Calculated properties

PBE gives tetragonal Zr3TiO8 (I-42m) a theoretical smallest direct gap of 3.475 eV. PBEsol predicts that hexagonal BaVSe3 (P63/mmc) (alternating spin-up and spin-down (0001) planes) has a density of states within about 0.2 eV of the Fermi level of 0.863 states/eV per atom and a largest spin moment on one atom of 0.739 μB.